According to rev-vdW-DF2, AlH$_{2}$(acac) adsorbed on the Al/Ru-terminated (110) surface of RuAl (acac: acetylacetonate) has a longest Al-H bond length in the adsorbate of 1.99 Å.